Computed values

crystal & symmetry & system & theory & remark & substitutional energy [eV] \\
\hline
MgGa$_2$SnAs$_4$ & I$\bar{4}$2m, tetragonal & Al atom occupying a Ga lattice site (Al$_\text{Ga}$), 1-in-8 replacement & PET-OMat-S (machine-learned potential) & - & -0.31 \\
Ba$_4$Ta$_2$O$_9$ & P6$_3$/m, hexagonal & Bi atom occupying a Ta lattice site (Bi$_\text{Ta}$), 1-in-4 replacement & r2SCAN & - & 8.25 \\
Hf$_2$Nb$_2$VC$_5$ & R3m, rhombohedral & W atom occupying a vanadium lattice site (W$_\text{V}$), 1-in-4 replacement & SCAN+rVV10 & doubtful: it includes the strain energy of another functional's geometry & 0.95 \\
monoclinic ZnMoO$_4$ & - & Mg atom occupying a Zn lattice site (Mg$_\text{Zn}$), 1-in-8 replacement & HSE06 & - & -2.92 \\
As$_5$Te$_7$I & P1, triclinic & Si atom occupying an As lattice site (Si$_\text{As}$) (site 1 of 5), 1-in-10 replacement & MACE-MPA-0+D3(BJ) (machine-learned potential) & - & 0.25 \\
beta-Cr2N & P-31m & W substituting for Cr, 1 in 18 & optB88-vdW & doubtful: it includes the strain energy of another functional's geometry & 0.57 \\
A-site-ordered perovskite LaRu$_4$Cu$_3$O$_{12}$ & - & S atom occupying an O lattice site (S$_\text{O}$), 1-in-24 replacement & MACE-MPA-0 (machine-learned potential) & - & 2.12 \\
Hf$_4$RhZn & P4/mmm, tetragonal & Nb atom occupying a Hf lattice site (Nb$_\text{Hf}$) (13-fold site), 1-in-16 replacement & PBEsol & - & 0.60 \\